Calculations on YGaF6 in R-3 with DFT-HSE06 yield a theoretical minimum direct band gap of 9.37 eV.

With PBEsol, we obtain for ZrO2: monoclinic ZrO2 with 1 Nb added, and 1 O and 1 Zr removed, in charge state +1, structure 6c28d2 an E − E_initial of -0.50 eV.